Calculations on Mg3Hf4Zr2 (P-1, No. 2) with AM05 yield a density of states within about 0.2 eV of the Fermi energy of 0.592 states/eV per atom.